Computed values

Formula & System & Method & Remark & Reactive adsorption energy E$_{ads}$ vs. gas-phase adsorbate (more negative = stronger binding) [eV] \\
\hline
adsorbed NH$_2$ on Si(111):Cl with every surface Si site bearing one Cl & coverage 0.87 per nm², reacted: its N on 2 Si, inserted into a surface bond, and in the surface 1 Si-Si bond opened & rev-vdW-DF2//r2SCAN+rVV10 & not checked against measurements; electrons probably enter the slab's conduction band, so it's sensitive to the cell and method; other products may be lower & -1.51 \\